DFT results

formula & case & functional & remark & reaction energy (from the separated reactants to the adsorbed products, with the surface annealed) [eV] \\
\hline
Ru (0001), bare & reaction iPrOH → C3H7O* + H* (by C-H scission; iPrOH = isopropanol), surface cell area 1.01 nm² & rev-vdW-DF2//r2SCAN+rVV10 & not checked against measurements & -1.11 \\